{"formula": "SrCaPt4Sb4", "sg": "P4mm", "xc": "WC", "electronic DOS in a window of about ±0.2 eV centered on the Fermi energy [states/eV per atom]": 0.497}